| compound | space group | method | formation energy with respect to competing phases [meV per atom] |
|---|---|---|---|
| Pb₃HgBr₆ | P2₁/m | r2SCAN+rVV10 | 38 |